1. molybdenum (Mo) [Im3̄m], Os diffusion by exchange with a vacancy, substitutional on the Mo site, paired with V_Mo: RPBE on r²SCAN geometries (remark: not checked against measurements) migration barrier (in all three dimensions) 1.19 eV, top of the highest hop in which the guest moves (above the lowest guest-vacancy pair) 1.19 eV, solute-vacancy binding energy (positive if they attract) 0.37 eV
2. bare monoclinic-phase ZrO₂ (1̄11) substrate, C atom (bonded to 2 H, C and Zn) of intact adsorbed ZnEt2, 0.75 nm⁻² coverage: PBEsol ΔSCF on r²SCAN+rVV10 geometries (remark: its lab check passed, but had no case like this) core-level C 1s binding energy (from the vacuum level of the adsorbate-free surface, calibrated to one measured line) 288.84 eV
3. perovskite-type SrZrO₃ co-doped on the Sr sublattice with 1 Bi and 1 Li per 8 formula units, lowest in energy of the configurations tested, no applied stress, space group Pm, referred to pseudocubic axes a ≤ b ≤ c: r²SCAN+rVV10 (remark: not checked against measurements; another form of the cell is lower in this method; includes local shifts around the defects) mean polar displacement of Zr along a 0.000 Å, mean polar displacement of Zr along b 0.035 Å, mean polar displacement of Zr along c 0.033 Å
4. clean InN(0001)-(2×2) with In adatoms, reaction CH4(g) → CH3* + H* (dissociative adsorption; CH3 goes to the In rest atom and H to the In adatom) at an adatom and the nearest rest atom (bare In and bare In), lateral cell area of 1.30 nm²: transition-state theory on HSE06-D3(BJ)//r²SCAN+rVV10 (remark: r2SCAN+rVV10 missed its lab check on barriers; the path was followed in a higher electronic state) log10 of the rate of crossing the barrier in s⁻¹ (from the gas at 1 Torr, per free site, 400 °C) -7.0, log10 of the rate of crossing the barrier in s⁻¹ (from the gas at 1 Torr, per free site, 550 °C) -5.1, log10 of the rate of crossing the barrier in s⁻¹ (from the gas at 1 Torr, per free site, 700 °C) -3.7
5. 4H-silicon carbide, defect pair of vanadium incorporated on the Si sublattice and S incorporated on the C sublattice, 4H polytype, charge 0, spin 3/2, on the quasi-cubic site of C and the quasi-cubic site of Si, about Cs symmetry, nucleus: Si with 4 C at 1.83 to 1.93 Å, 2.71 Å from the atom with the most spin, mean of 2 alike: DFT-HSE06 net spin on the atom (in its Voronoi cell) 0.026 electrons, net s spin on the atom (in its PAW sphere) 0.003 electrons, net d spin on the atom (in its PAW sphere) 0.007 electrons
6. indium gallium oxide (amorphous, 3 In per 1 Ga), In atom (with a share of the trapped electrons; neighbours O at 2.15, 2.24, 2.29 and 2.29 Å; nearest metal In at 2.88 Å; 2.81 Å from the defect) at interstitial H (charge -1; as a hydroxyl; nearest metals In at 2.5 Å, Ga at 2.7 Å, In at 2.8 Å, In at 2.8 Å and In at 3.1 Å): LAK ΔSCF on r²SCAN geometries (remark: not checked against measurements; a learned potential made the glass; metals trap two of the electrons, and in HSE06 such forms are almost never as stable as charge +1; without the cell's charged background, about 0.2 eV higher per unit of positive charge) core-level In 3d binding-energy shift (relative to its element's mean in the defect-free film) -0.43 eV
7. solid C7H20BNSi (SMILES [BH3-][N+]1([Si](C)(C)C)CCCC1), P21/c molecular crystal with 4 formula units in the primitive unit cell: PBE0-D4//rev-vdW-DF2 (remark: the same calculation in rev-vdW-DF2 missed its lab check on differences between like compounds; melting and decomposition are ignored) log10 of the vapor pressure in Pa (25 °C) 1.4, log10 of the vapor pressure in Pa (50 °C) 2.6, log10 of the vapor pressure in Pa (100 °C) 4.3, log10 of the vapor pressure in Pa (150 °C) 5.7, sublimation temperature at a vapor pressure of 1 Torr 313 K
8. atomic N adsorbed on stepped Rh(211), 1.4 × 10¹⁴ N atoms/cm², lowest-energy position: r²SCAN+rVV10 on rescaled rev-vdW-DF2 geometries (remark: the same calculation in rev-vdW-DF2 missed its lab check on pure metals; the slab may have a lower magnetic state) adsorption energy (N taken from gaseous NH3 minus 3/2 H2, negative if exothermic) 0.13 eV
9. silicon-rich hydrogenated amorphous silicon nitride (SiN:H) with 13% H (modelled as Si52N56H16), reaction Si-Si + NH3 → Si-NH2 + H-Si of one molecule with one Si-Si bond, at one 2.43 Å bond picked for a low transition state, with the attacked Si bonded to 3 N and 1 Si, and the leaving Si to 1 H, 2 N and 1 Si at angles of 106°, 110° and 117° to the bond: PBE0-D3(BJ) on r²SCAN+rVV10 geometries (remark: the glass is a bond-switching model; the highest of 2 saddles; leaves out any barrier to the bond's final parting; a higher saddle may lie on the way) theoretical gap of the cell at Γ (at the transition state) 3.71 eV
10. acetylacetone (enol) adsorbed on amorphous Si3N4 with 4.3 F and 4.3 NH per nm², coverage 0.86 per nm², intact: r²SCAN+rVV10 (remark: one small patch, and a learned potential made the glass; the surface is metastable, as it has a lower form) deformation energy of the surface 0.05 eV, deformation energy of the adsorbate 0.01 eV, interaction energy of the deformed adsorbate and surface -0.90 eV, nonlocal dispersion term of the adsorption energy -0.40 eV
11. amorphous phase of Y₂O₃, reaction Y-O + H2 → Y-H + H-O of one molecule with one Y-O bond, at one representative 2.29 Å Y–O bond, attacked Y coordinated by 6 O, leaving O by 4 Y at 99°, 114° and 120° to that bond: PBE0-D3(BJ) on r²SCAN+rVV10 geometries (remark: a learned potential made the glass) theoretical gap of the cell at Γ (before the molecule comes) 5.98 eV
12. clean bixbyite In₂O₃(111) surface, C atom (bonded to 2 H, O and C) of intact adsorbed EtOH, 0.56 nm⁻² coverage: HSE06 ΔSCF on r²SCAN+rVV10 geometries core-level C 1s binding energy (from the vacuum level of the adsorbate-free surface, calibrated to one measured line) 292.15 eV
13. bare AlN(10-10), surface Al atom (bonded to 3 N, and to O of the adsorbate; level with the adsorbate-free surface's top heavy atom) beside reacted AlMe2(OiPr) (split into C4H10AlO (on Al and N) and CH3 (on Al)), coverage 0.59 per nm²: r²SCAN+rVV10 (remark: other products may be lower) shortest bond length Al-N 1.80 Å, longest bond length Al-N 1.90 Å, bond length Al-O (to the adsorbate) 1.89 Å
14. pre-reactive complex of Br with Al(N(CH₃)₂)3 ahead of the gas-phase abstraction to Al(CH₃NCH₂)(N(CH₃)₂)2 + HBr, multiplicity: doublet: r²SCAN-D4//ωB97X-D3(BJ) (remark: not checked against measurements) enthalpy at 298 K relative to the separated reactants -243.4 kJ/mol
15. gas-phase ligand exchange Ti(CH3)2Cp2 + BH3 → TiH(CH3)Cp2 + BH2CH3: PW6B95-D3(BJ)//ωB97X-D3(BJ) (remark: not checked against measurements) activation enthalpy at 298 K (from separated reactants, singlet path) -13.0 kJ/mol
16. 2H-tungsten diselenide [P6₃/mmc], P–Mo defect pair (PSe–MoW), 2H polytype, at the measured lattice, charge 0, Cs symmetry, atom: the defect's P, with 2 W and 1 Mo as neighbours: DFT-r2SCAN on-site force constant (stiffest axis, with all other atoms held) 13.3 eV/Å², on-site force constant (middle axis, with all other atoms held) 12.9 eV/Å², on-site force constant (softest axis, with all other atoms held) 12.3 eV/Å²
17. polar orthorhombic Pca21 phase of ZrO₂ codoped with nitrogen on 1.56% and chlorine on 1.56% of the anion sites, unstressed Zr₃₂O₆₂NCl supercell, single-domain, long axis labelled 1, positive 3 along the polarization relative to the fluorite parent phase: DFT-HSE06 (remark: not checked against measurements) piezoelectric constant d33 -1.8 pm/V, piezoelectric constant d31 -4.9 pm/V, piezoelectric constant d32 -2.7 pm/V, piezoelectric constant d15 -4.6 pm/V, piezoelectric constant d24 7.1 pm/V, piezoelectric constant d33,f of a clamped film (along c) -3.81 pm/V
18. amorphous Ta2O5 with 4.7 OH per nm², N atom (in C7H12HfNO; bonded to 2 C and Hf; accepting an H bond from O) of the adsorbed product of the step O-Hf(C5H5)(NMe2)2* + H2O → O-Hf(C5H5)(NMe2)(OH)* + HNMe2 (earlier: HfCp(NMe2)3 binds at O-H and loses NMe2 as HNMe2), coverage 0.79 per nm²: PBEsol ΔSCF on r²SCAN+rVV10 geometries (remark: its lab check passed, but had no case like this; one small patch, and a learned potential made the glass; the surface is metastable, as it has a lower form; the product may have lower forms) core-level N 1s binding energy (from the vacuum level of the adsorbate-free surface, calibrated to one measured line) 402.97 eV
19. amorphous indium gallium zinc oxide with an atomic ratio of In:Ga:Zn = 1:1:4, Zn atom (with a share of the trapped electrons; neighbours O at 1.95, 2.00 and 2.09 Å; nearest metal Zn at 2.59 Å; 4.69 Å from the defect) at interstitial H (charge -1; as a hydroxyl; nearest metals Zn at 2.3 Å, Zn at 2.5 Å, Zn at 2.5 Å, Zn at 2.6 Å and Ga at 2.9 Å): LAK ΔSCF on r²SCAN geometries (remark: not checked against measurements; a learned potential made the glass; it may ionize in a larger cell; metals trap two of the electrons, and in HSE06 such forms are almost never as stable as charge +1; includes a lasting rearrangement of the glass; without the cell's charged background, about 0.2 eV higher per unit of positive charge) core-level Zn 2p binding-energy shift (relative to its element's mean in the defect-free film) -0.29 eV
20. bare Pd(111), ordered monolayer of the amine C18H39N (R-NH2 → RNH2*, R = octadecyl), 4.36 molecules per nm², 2 per cell: optB88-vdW on rev-vdW-DF2 geometries (remark: not checked against measurements; r2SCAN+rVV10's magnetism here may be an artefact) reaction energy per molecule (from the uncoated surface and the gas, negative if favourable) -2.98 eV
21. theta-alumina, Hf–F defect pair (HfAl–FO), minimum-energy configuration at every charge state: DFT-HSE06 (remark: the supercell may bias an open shell's anisotropy; not checked against measurements) transition level above the valence band top at a hydrostatic volume change of -1.5% (0/-1) 5.383 eV, transition level above the valence band top at a hydrostatic volume change of +1.5% (0/-1) 5.317 eV, transition level above the valence band top at -2% biaxial strain in the (001) plane (0/-1) 5.350 eV, transition level above the valence band top at +2% biaxial strain in the (001) plane (0/-1) 5.388 eV, transition level above the valence band top at -1% strain under uniaxial stress along [100] (0/-1) 5.343 eV, transition level above the valence band top at +1% strain under uniaxial stress along [100] (0/-1) 5.361 eV
22. gaseous BMe2(OSiMe3), name: dimethyl(trimethylsiloxy)borane: binary-encounter-Bethe (BEB) theory on Hartree-Fock orbitals with an ωB97M-V threshold (remark: this method missed its lab check) peak total electron-impact ionization cross section 20.3 Å²
23. low-cristobalite SiO₂ (101) facet terminated by single silanols at 4.9/nm², Cl atom (in BCl; bonded to B; accepting an H bond from O) of the adsorbed product of the step O-H* + O-BCl2* → (O)2BCl* + HCl (earlier: BCl3 binds at O-H and loses Cl as HCl), 0.61 nm⁻² coverage: r²SCAN ΔSCF on r²SCAN+rVV10 geometries (remark: its lab check passed, but had no case like this; the product may have lower forms) core-level Cl 2p3/2 binding energy (from the vacuum level of the adsorbate-free surface, calibrated to one measured line) 205.86 eV
24. the aqueous equilibrium [Pt(CH3N5)(OH)(H2O)2]⁺ + CH2N5⁻ ⇌ [Pt(CH2N5)2(H2O)2] + H2O, ligand, in any protonation state: 5-aminotetrazolate: ωB97M-V/SMD//B3LYP-D4 with no outer waters (remark: this method missed its lab check; the method's mean absolute error on like measurements is 9.3 log units) log10 of the binding constant at 25 °C 12.9, standard Gibbs energy of reaction at 25 °C -73.7 kJ/mol
25. CH₃CH₂I on CH₂CHCH₂-precovered Ru(0001) (2.9 CH₂CHCH₂/nm²), lateral cell area: 1.02 nm²: rev-vdW-DF2 shortest bond from adsorbate I to surface Ru 2.74 Å, longest C-H bond length within the adsorbate 1.11 Å, C-C bond length within the adsorbate 1.50 Å, C-I bond length within the adsorbate 2.37 Å
26. the aqueous oxidation of the Si-Ge bond of Si(GeH3)3-GeH3 (a cluster model of SiGe) by H2O2 with HCl, 3 further explicit waters, etchant at 1 mol/L, its parts already together, one-step oxidation: ωB97M-V/SMD//B3LYP-D4 (remark: this method missed its lab check) Gibbs energy of the reactant complex relative to the separated reactants (25 °C) 28.8 kJ/mol, Gibbs energy of the product complex relative to the separated reactants (25 °C) -387.1 kJ/mol
27. zinc-blende InP [F-43m], N on P's site next to P on In's site, charge +1, spin 1/2, about C3v symmetry, nucleus: In with 4 P at 2.54 to 2.61 Å, 7.05 Å from the atom with the most spin, mean of 3 alike: r²SCAN on HSE06 geometries (remark: this charge is never the stable one; the isotropic part lacks core polarization; in a test radical the isotropic part was over 25% off the all-electron value) isotropic ¹¹⁵In hyperfine coupling a 18.7 MHz, axial ¹¹⁵In hyperfine coupling b (A∥ = a + 2b) 2.14 MHz
28. the aqueous oxidation of the Si-Si bond of SiH(SiH3)(OH)-SiH3 (a cluster model of silicon) by peracetic acid with HF, 3 further explicit waters, etchant at 1 mol/L, its parts already together, multistep oxidation: ωB97M-V/C-PCM//B3LYP-D4 (remark: this method missed its lab check) Gibbs energy barrier at 25 °C (largest rise from the reactants or any minimum reached first) 85.9 kJ/mol, log10 of the Eyring rate per bond in s⁻¹ (25 °C, 1 mol/L of preassociated etchant) -2.3
29. silicon-I, Si–Ge defect pair (Siᵢ–Ge_Si), total magnetic moment 1 μB for q = +1 and 0 μB for q = 0, metastable configuration at q = 0: HISS (remark: one charge is never the lowest (negative U); it has rearranged away from the named sites; one vibration describes it poorly; such values missed their lab check) Huang Rhys factor (charge +1, from the geometry of charge 0) 21, effective phonon energy (charge +1, along the +1/0 configuration coordinate) 19 meV, Huang Rhys factor (charge 0, from the geometry of charge +1) 19, effective phonon energy (charge 0, along the +1/0 configuration coordinate) 13 meV, emission width at 0 K (electron capture at charge +1) 0.11 eV
30. amorphous In-Zn oxide (In:Zn = 1:1), O atom (bonded to 1 In and 3 Zn; 3.84 Å from the defect) at an O vacancy holding one H (charge +1; as H on metal; the missing O was bonded to 1 In and 3 Zn; nearest metals In at 1.8 Å, Zn at 2.1 Å, Zn at 2.3 Å, Zn at 3.1 Å and Zn at 3.3 Å): DFT-r2SCAN (remark: such values missed their lab check; a learned potential made the glass; includes a lasting rearrangement of the glass) quadrupole coupling C_Q of ¹⁷O 2.90 MHz, field-gradient asymmetry η 0.82
31. atomic F on the Mo/Si-terminated tetragonal MoSi2(110) surface, the most weakly bound atom of an adsorbed layer of 5.6 F atoms/nm² (3 per cell), with the others left on the surface, most stable site: rev-vdW-DF2 largest displacement of a host atom (in the cell, from all its F atoms together) 0.26 Å, strain energy of the host lattice (in the cell, from all its F atoms together) 0.44 eV
32. tantalum disilicide (TaSi₂) [P6₂22], Cl bound to the Ta vacancy: PBEsol on rescaled r²SCAN geometries (remark: not checked against measurements) log10 of the vacancies per host atom needed to trap half of the Cl (100 °C) -58.0, log10 of the vacancies per host atom needed to trap half of the Cl (400 °C) -32.4, log10 of the vacancies per host atom needed to trap half of the Cl (800 °C) -20.5